Y4PTe3 [Cmmm], (201) surface, ending in Y over Y2PTe3 by r2SCAN+rVV10 => work function 3.00 eV